| Crystal | Symmetry | Method | Mean electron effective mass [electron masses] |
|---|---|---|---|
| Cd6TeS5 | Cm | r2SCAN+D3(BJ) | 0.15 |
| Ga2AlPSb2 | Imm2 | HSE06 | 0.26 |